formula  space group  method  theoretical band gap at 300 K [eV]
LiScSe2 (lithium scandium selenide)  P3m1, #156  HSE06's gap, shifted by Allen-Heine-Cardona theory (PBEsol) and a learned potential's expansion (of a structure that only it relaxed)  2.31
NaZrReH6 (sodium zirconium rhenium hydride)  F-43m, #216  r²SCAN's gap, shifted by Allen-Heine-Cardona theory (PBEsol) and a learned potential's expansion (of a structure that only it relaxed)  1.64